According to LDA, O8 P1 V1 Y2 in I4̄m2 has a hole mass (harmonic mean over directions) of 4.167 m_e, a shear modulus (Hill average) of 59.00 GPa, a Young's modulus (Hill average) of 157.1 GPa, a highest zone-centre vibration of the computed cell of 1043 cm⁻¹, an energy of mixing from YPO4 and YVO4 in the I41/amd structure of 4.826 meV/atom and a Poisson's ratio (Hill average) of 0.331.
According to rVV10, Y2O2IBr in C2/m has a hole mass (harmonic mean over directions) of 0.791 m_e, a highest zone-centre vibration of the computed cell of 494.4 cm⁻¹ and an energy of mixing from YOBr and YOI in the R-3m structure of -2.838 meV/atom.
According to mBJ, Cd2 Mg2 S3 Se1 in Imm2 has a hole mass (harmonic mean over directions) of 0.532 m_e.
According to PBEsol, As2 Cd1 K2 Mg1 in P4̄m2 (remark: doubtful) has a hole mass (harmonic mean over directions) of 0.495 m_e.
At the EV93 level, Mg6Te5S in Pm shows a hole mass (harmonic mean over directions) of 0.609 m_e.
According to r2SCAN+D3(BJ)-ATM, Hg1 S1 Se2 Zn2 in Cm has a hole mass (harmonic mean over directions) of 0.252 m_e.
At the r2SCAN level, B2 Ca1 O6 Ti1 in R3̄c shows a hole mass (harmonic mean over directions) of 2.104 m_e.
At the r2SCAN level, As1 Ca1 N4 P1 in Cc shows a hole mass (harmonic mean over directions) of 1.657 m_e, a highest zone-centre vibration of the computed cell of 1058 cm⁻¹ and an energy of mixing from CaP2N4 and CaAs2N4 in the Cc structure of 11.55 meV/atom.
According to r2SCAN, Al1 Au1 Cd1 S3 in Cm (remark: doubtful) has a hole mass (harmonic mean over directions) of 0.395 m_e.
At the PBEsol level, AuCuGa2O4 in P-6m2 (remark: doubtful: the gap is so narrow that the bands may be inverted) shows a hole mass (harmonic mean over directions) of 0.408 m_e.
At the r2SCAN level, In2 Na2 Se3 Te1 in C2 shows a hole mass (harmonic mean over directions) of 0.541 m_e.
According to PBEsol, Cl2 F2 K1 Rb1 in Cmcm (remark: doubtful) has a hole mass (harmonic mean over directions) of 3.195 m_e.
At the PBEsol level, SiC3O8 in C2 shows a hole mass (harmonic mean over directions) of 1.784 m_e, a shear modulus (Hill average) of 89.83 GPa, a Young's modulus (Hill average) of 201.5 GPa, a highest zone-centre vibration of the computed cell of 1229 cm⁻¹, an energy of mixing from SiO2 and CO2 in the P41212 structure of 31.46 meV/atom and a Poisson's ratio (Hill average) of 0.122.
At the HSEsol level, Ba1 Cu1 Li1 O4 Sr1 in Pmmm shows a hole mass (harmonic mean over directions) of 1.021 m_e, a shear modulus (Hill average) of 46.38 GPa, a Young's modulus (Hill average) of 120.8 GPa, a highest zone-centre vibration of the computed cell of 602.7 cm⁻¹, an energy of mixing from LiSr2CuO4 and LiBa2CuO4 in the P4/mmm structure of 13.64 meV/atom and a Poisson's ratio (Hill average) of 0.302.
According to PBEsol, Ge1 Pt2 Si1 Ti2 in P4̄m2 has a hole mass (harmonic mean over directions) of 0.699 m_e, a shear modulus (Hill average) of 69.23 GPa, a Young's modulus (Hill average) of 183.4 GPa, an elastic constant C11 of 280.7 GPa and an elastic constant C12 of 98.77 GPa.
According to r2SCAN, NaBTiO4 in I-4 (remark: doubtful) has a hole mass (harmonic mean over directions) of 3.577 m_e.